According to rVV10+SOC, a 2D slab of tetragonal MnCoTe2 in P-4m2, no. 115 (thickness 1 layer) has a density of states within about 0.2 eV of the Fermi energy of 0.765 states/eV per atom and a maximum absolute m_orb over all atomic sites of 0.047 μ_B. At the BLYP level, the (100) surface of Pd6CuAl2 in Fmmm (8.0 Å film) (remark: doubtful: it includes the strain energy of another functional's geometry) shows a surface energy of 1.01 J/m2. At the PET-OMat-S (machine-learned potential) level, orthorhombic In4HgSe3 in Pmn2_1, no. 31 shows a frequency of the lowest Γ-point optical mode (negative values denote imaginary frequencies) of 21.22 cm⁻¹. According to r²SCAN, trigonal In4Al19GeAs4Sb20 in P3m1, no. 156 has a length of lattice vector a of 8.745 angstrom and a c-axis length of 21.30 angstrom. According to PET-MAD-S 1.6 (machine-learned potential), the neutral V_Ti defect (site 1 of 3) in tetragonal Ti5MoCo4 in P4/mmm, no. 123 (40-atom supercell, elemental reference states) has a formation enthalpy of 2.30 eV. According to PET-OMAD-S (machine-learned potential), monoclinic Pb2SeTe(110) in P2/m, no. 10 (t_film = 11.5 Å) has a surface energy of 0.44 J/m2. According to HSE, monoclinic Co2Pt4Ni3 in C2/m, no. 12 has a computed band gap of 0.00 eV. According to r²SCAN, a neutral Y-on-V antisite in scheelite-type YVO4 in I41/a (24-atom cell, from the pure elements) (remark: doubtful) has a formation enthalpy of 3.61 eV. According to rev-vdW-DF2, the Ta_Nb defect in hexagonal HfNbCS in P-6m2, no. 187 (substituted fraction x = 1/8) has a density of states within about 0.4 eV of the Fermi energy of 0.341 states/eV per atom. According to GGA-PBEsol, monoclinic Mg2Cd2HgS5 in Cm, no. 8 (remark: without LO-TO splitting) has a top zone-centre optical mode of 354 cm⁻¹. At the r²SCAN level, the (0001) surface of Ca3WN3 in P63/m (5.0 Å film) shows a computed band gap of 0.00 eV. At the GGA-PBEsol level, a sheet of ZrReS4 shows a density of states within about 0.4 eV of the Fermi energy of 0.467 states/eV per atom. At the GGA-PBEsol level, Ti substituting for Hf (13-fold site) in Hf4RhAu in P4/mmm (1 in 16) shows a ΔE_sub of 0.20 eV. At the GGA-PBEsol level, the (010) surface of Al2O3 in P21/c (12.0 Å film) shows an ionization potential of 7.29 eV. According to HSEsol, monoclinic Ge2Si5C(010) in Cm, no. 8 (t_film = 7.3 Å) has an ionization potential of 5.08 eV. According to HSE, the (110) surface of Rb3TaSe2Po2 in Fmm2 (21.2 Å film) has an ionization potential of 5.20 eV. At the r²SCAN level, tetragonal ScTaGa in P4/nmm, no. 129 shows a formation energy per atom of -0.46 eV per atom. According to HSE, the (100) surface of TlGaSe2 in I4/mcm (11.9 Å film) has a computed smallest valence-to-conduction band gap at the same k-point of 1.304 eV. At the r²SCAN level, the Ga_Co defect (site 2 of 2) in tetragonal Co3Ni in I4/mmm, no. 139 (substituted fraction x = 1/24) shows a density of states within about 0.4 eV of the Fermi energy of 0.811 states/eV per atom, a spin polarization ratio near the Fermi energy of -66.08 %, a total spin moment per cell of 47.04 μ_B and a largest atomic spin magnetic moment of 1.988 μ_B. According to GGA-PBEsol, the neutral V_S defect (4-fold site) in triclinic CuSbS2 in P-1, no. 2 (32-site supercell) has a computed maximum gap around the Fermi energy of 0.579 eV and a computed HOMO-LUMO gap of 0.579 eV. In the lab, CuSbS2 (Pnma) shows a band gap of 1.5 eV (direct, p-type). According to GGA-PBEsol, rhombohedral Pt3Te2(0001) in R32, no. 155 (t_film = 10.6 Å) has a work function Φ of 5.15 eV. According to r²SCAN, the La_Ca defect (8-fold site) in rhombohedral Ca4IrO6 in R-3c, no. 167 (substituted fraction x = 1/16) (remark: doubtful) has a ΔE_sub of -1.90 eV. According to HSE, the In_Hg defect in cubic Mg3HgTe4 in P-43m, no. 215 (substituted fraction x = 1/4) has a ΔE_sub of 0.35 eV. According to TM, the (010) surface of MgCdSeTe in Cc (4.4 Å film) has an electron affinity of 3.22 eV.